{"compound": "MoPt2GeSi2", "space_group": "Pmc21", "method": "r²SCAN", "real part of the dielectric function at 633 nm": 13, "absorptive part ε_2 of the complex permittivity for 633 nm light": 18}
{"compound": "K3Ca2VF9", "space_group": "P-3m1", "method": "r²SCAN+U", "magnetization M [μB/atom]": 0.2}